formula & space group & system & functional & V/N [Å^3/atom] \\
\hline
TiAuAl & P63/mmc, #194 & +0.75% biaxial strain in the (10-10) plane & PBEsol & 16 \\
CaCuBi & P63/mmc, #194 & - & PBEsol & 24 \\